Compound	Symmetry	Method	Bulk modulus K [GPa]
PtAu3Ag	P1, No. 1	EAM (force field)	153